surface reaction CH3CH2OH_ads → CH3CH2O_ads + H_ads on single-crystal Mo(110) by r2SCAN+rVV10//rev-vdW-DF2 (remark: not checked against measurements) → reaction energy at infinite separation of the adsorbed species -1.72 eV
reaction Zr(N(CH3)2)3* → Zr(N(CH3)2)2* + N(CH3)2* on Si-terminated ZrSi2(021) (axes c < a < b) by r2SCAN+rVV10//rev-vdW-DF2 (remark: this method puts whole depositions too far uphill) → reaction energy at infinite separation of the adsorbed species -0.78 eV
α-AlF3(01-12) with one extra AlF3 formula unit, ligand transfer F* + SiBr4 → Br* + SiFBr3, which hands Br to the added Al atom (originally bonded to 5 F), 1.92 nm² cell by r2SCAN+rVV10 (remark: not checked against measurements; the product has a lower form) → E_rxn, isolated reactants to isolated products 0.23 eV, desorption energy of the gaseous reaction product 0.69 eV
the reaction RuH(PF3)2* → RuH(PF3)* + PF3* on Al-terminated RuAl(100) by rev-vdW-DF2 (remark: this method puts whole depositions too far uphill; an adsorbate has partly split) → reaction energy at infinite separation of the adsorbed species 0.36 eV
I loss from SiClI2* to give SiClI* and I* on Si-terminated C49-TiSi2(021) (a axis shortest, b axis longest) by optB88-vdW//rev-vdW-DF2 (remark: not checked against measurements; the surface itself rearranges; an adsorbate has partly split) → reaction energy at infinite separation of the adsorbed species -0.61 eV
dissociation of adsorbed CH3CHCH into CH3CCH* and H* on Si-terminated Mo3Si(110) by optB88-vdW//rev-vdW-DF2 (remark: not checked against measurements) → reaction energy at infinite separation of the adsorbed species 0.38 eV
clean Ru(0001) surface, reaction TiBr4 → TiBr3* + Br*, 1.01 nm² cell by rev-vdW-DF2//r2SCAN+rVV10 (remark: not checked against measurements; other bonds change too) → final-state energy with products adsorbed, relative to reactants at infinite separation -4.02 eV
breakdown of RhH(CO)4 already adsorbed on rhodium (111) into RhH(CO)3* and CO* by rev-vdW-DF2 (remark: this method puts whole depositions too far uphill; a bond is so stretched that an adsorbate may be little more than its pieces) → reaction energy at infinite separation of the adsorbed species -1.12 eV
methyl-functionalized amorphous SiO2 (model of SiOCH) with 2.8 Si-CH3/nm² and 1.4 OH/nm², reaction O-H* + PCl3 → O-PCl2* + HCl, 1.45 nm² cell by optB88-vdW//r2SCAN+rVV10 (remark: not checked against measurements; one patch of a glass that a learned potential made; the slab may have a lower form) → final-state energy with products adsorbed, relative to reactants at infinite separation -0.67 eV, ΔE, separated reactants → separated products -0.32 eV, reaction energy for desorption of the gaseous product 0.35 eV
bare monoclinic HfO2(-111), reaction Hf(NMe2)4 → Hf(NMe2)3* + NMe2* (dissociative adsorption), 1.31 nm² cell by RPBE//r2SCAN+rVV10 (remark: not checked against measurements; other bonds change too) → energy of the product relative to the separated reactants 0.41 eV
the reaction SiHCl* → SiH* + Cl* on Ni-terminated δ-Ni2Si(100) (axes b < a < c) by r2SCAN+rVV10//rev-vdW-DF2 (remark: not checked against measurements) → reaction energy at infinite separation of the adsorbed species -0.12 eV
surface reaction CH2C(O)CH2O_ads → CH2C(CH2)O_ads + O_ads on single-crystal Cu(111) by rev-vdW-DF2 (remark: not checked against measurements) → reaction energy at infinite separation of the adsorbed species 0.27 eV
acac* + CH3OH* → Hacac* + CH3O* on Ni(111), Hacac: acetylacetone (enol), acac: acetylacetonate by rev-vdW-DF2 (remark: not checked against measurements) → reaction energy at infinite separation of the adsorbed species -0.12 eV
chlorine-covered silicon (001) 2×1 surface, reaction SiH4(g) + Cl* → SiH3* + HCl(g) (exchange with a surface group; the two bonds swap partners) at a surface Ge atom next to Si, 2.36 nm² cell by ωB97M-V//r2SCAN+rVV10 (remark: not checked against measurements; other bonds change too) → energy of reaction between isolated reactants and isolated products 0.18 eV, reaction energy ΔE, separated reactants → adsorbed products (before desorption) 0.25 eV
the reaction cyclo[CH2CH2CH2CHCH]* → cyclo[CH2CH2CHCHCH]* + H* on Ir(111) by rev-vdW-DF2 (remark: not checked against measurements) → reaction energy at infinite separation of the adsorbed species -0.23 eV
β-Si3N4(0001) with surface group densities of 6.0 nm⁻² (OH) and 6.0 nm⁻² (NH), reaction O-H* + SiMe3(NMe2) → O-SiMe3* + HNMe2 (SiMe3(NMe2) = (dimethylamino)trimethylsilane), 1.50 nm² cell by optB88-vdW//r2SCAN+rVV10 (remark: not checked against measurements; the slab has a lower form) → final-state energy with products adsorbed, relative to reactants at infinite separation -1.64 eV, ΔE, separated reactants → separated products -1.08 eV, reaction energy for desorption of the gaseous product 0.57 eV
the reaction Ti(CH2)* → Ti* + CH2* on Al-terminated γ-TiAl(110) by optB88-vdW//rev-vdW-DF2 (remark: this method puts whole depositions too far uphill) → reaction energy at infinite separation of the adsorbed species 0.34 eV
dissociation of Al(N(CH3)2)2Cl* into Al(N(CH3)2)2* and Cl* on Al/Ni-terminated NiAl(110) by r2SCAN+rVV10//rev-vdW-DF2 (remark: this method puts whole depositions too far uphill) → reaction energy at infinite separation of the adsorbed species 0.65 eV
MoO2(NH)Cl* → MoO2NCl* + H* on the Mo/N-terminated β-Mo2N(001) surface by rev-vdW-DF2 (remark: this method puts whole depositions too far uphill; the program warned about an electronic state) → reaction energy at infinite separation of the adsorbed species 0.33 eV
reaction CH* → C* + H* on Si-terminated TiSi(210) (axes b < c < a) by rev-vdW-DF2 (remark: not checked against measurements; the surface itself rearranges) → reaction energy at infinite separation of the adsorbed species 0.73 eV
otherwise H-covered 4H-SiC(0001), reaction C2H2(g) → C2H2* (addition to dangling bonds; one C atom bonds to each site) at two neighbouring top atoms (bare Si and bare Si), 0.98 nm² cell by RPBE//r2SCAN+rVV10 (remark: not checked against measurements; its electronic state is in doubt) → energy of the product relative to the separated reactants -3.66 eV
dissociation step *CCCC → *CCC + *C on the (110) facet of CoAl terminated by both Al and Co by r2SCAN+rVV10//rev-vdW-DF2 (remark: not checked against measurements; the energy of spin polarization is rev-vdW-DF2's; the program warned about an electronic state; the slab's lower magnetic state isn't used) → reaction energy at infinite separation of the adsorbed species 0.12 eV
Si(100)-2×1:H, with a single H on every dimer atom, reaction SiH4 → SiH3* + H* (opening one of the surface's Si-Si bonds), 1.18 nm² cell by rev-vdW-DF2//r2SCAN+rVV10 (remark: not checked against measurements) → final-state energy with products adsorbed, relative to reactants at infinite separation -0.21 eV
reaction chain-C6* → CCCC* + C2* on Si-terminated MnP-type RhSi(011) (axes b < a < c), chain-C6: a chain of bare carbon atoms by r2SCAN+rVV10//rev-vdW-DF2 (remark: not checked against measurements) → reaction energy at infinite separation of the adsorbed species 0.48 eV